DFT results

Crystal & Space group & System & Functional & Result \\
\hline
rhombohedral MgCN$_{2}$ & R-3m & +2% uniaxial strain parallel to [0001] & GGA-PBEsol & cell volume per atom 10.9 Å^3/atom \\
trigonal barium tantalum oxide BaTa$_{2}$O$_{6}$ & P-31m & +3% (11-20) biaxial strain & r²SCAN & strain energy E$_{s}$ 11.40 meV/atom; average in-plane normal stress (+ tensile, − compressive) 3.831 GPa \\
Lu2In2Se5S & Cm & - & optB88-vdW & ΔH$_{f}$ -1.23 eV atom⁻¹ \\
monoclinic RbCsTl$_{2}$BrCl$_{3}$ & Pm & - & GGA-PBEsol & cell volume per atom 35.9 Å^3/atom \\